Calculations on CoRu$_{2}$Ta (Pmm2) with DFT (PBEsol) yield an E$_{f}$ of -0.2 eV/atom.

With MACE-MPA-0 (machine-learned potential), we obtain for FeGaMnW (P4$_{2}$22) an E$_{f}$ of -0.1 eV/atom.

Calculations on Au$_{3}$Cu$_{3}$Pt$_{2}$ (P2/m) (P2/m configuration, 53% heteroatomic pairs) with SevenNet-0 (machine-learned potential) yield an E$_{f}$ of -0.1 eV/atom.

With DFT (r2SCAN), we obtain for Co$_{12}$NbTaTi$_{2}$ (P4/mmm) an E$_{f}$ of -0.1 eV/atom.

Calculations on Co$_{3}$Ni$_{3}$Ru$_{2}$ (Pmmm) with DFT (PBEsol) yield an E$_{f}$ of 0.1 eV/atom.

Calculations on C$_{4}$Ti$_{2}$VW (R-3m) with RPA@r²SCAN yield an E$_{f}$ of -0.6 eV/atom.

With hybrid DFT (HSE06), we obtain for CuAlS2 (R-3m) an E$_{f}$ of -0.9 eV/atom.

With PBE+U, we obtain for Co$_{2}$NiO$_{6}$Rb$_{4}$ (P-1) an E$_{f}$ of -1.5 eV/atom.

Calculations on Al$_{5}$CoCu$_{3}$Ni (Cm) with DFT (PBEsol) yield an E$_{f}$ of -0.4 eV/atom.

With AM05, we obtain for Ag2AlGaTe4 (Pc) (remark: doubtful: it includes the strain energy of another functional's geometry) an E$_{f}$ of -0.2 eV/atom.

Calculations on MnO$_{6}$SrTe (P312) with hybrid DFT (HSE06) yield an E$_{f}$ of -1.8 eV/atom.

Calculations on Cd$_{3}$S$_{3}$TeZn (Amm2) with DFT (PBEsol) yield an E$_{f}$ of -0.4 eV/atom.

Calculations on GeHfOs$_{4}$Zn$_{2}$ (P4/mmm) with WC yield an E$_{f}$ of 0.0 eV/atom.

With DFT (LDA), we obtain for perovskite-type Mn₄C (Pm-3m) (remark: doubtful: it includes the strain energy of another functional's geometry) an E$_{f}$ of 0.1 eV/atom.

With hybrid DFT (HSE06), we obtain for TiGeO4 (I-4) an E$_{f}$ of -2.4 eV/atom.

Calculations on N$_{2}$NbV (Pmm2) with DFT (r2SCAN) yield an E$_{f}$ of -1.3 eV/atom.

With r²SCAN+D3(BJ), we obtain for Nb3VS8 (P-6m2) an E$_{f}$ of -1.2 eV/atom.

With SCAN+rVV10, we obtain for Bi$_{2}$CaHg$_{2}$Na$_{2}$ (R-3m) an E$_{f}$ of -0.4 eV/atom.

With SevenNet-0 (machine-learned potential), we obtain for AgCuInNi (Pmm2) an E$_{f}$ of 0.0 eV/atom.

With DFT (r2SCAN), we obtain for AgAu$_{8}$Sn$_{2}$ (C2/m) (remark: doubtful: it includes the strain energy of another functional's geometry) an E$_{f}$ of 0.0 eV/atom.

With DFT (r2SCAN), we obtain for Al$_{7}$As$_{3}$P$_{2}$Sb$_{2}$ (R3m) an E$_{f}$ of -0.5 eV/atom.

With rMS-RPBEl, we obtain for Pt$_{2}$SiY (P6$_{3}$/mmc) an E$_{f}$ of -1.1 eV/atom.

Calculations on CNb$_{2}$S MAX phase with DFT (PBEsol) yield an E$_{f}$ of -0.9 eV/atom.

With PET-OMat-S (machine-learned potential), we obtain for Co$_{3}$MoRuW (R3m) an E$_{f}$ of 0.1 eV/atom.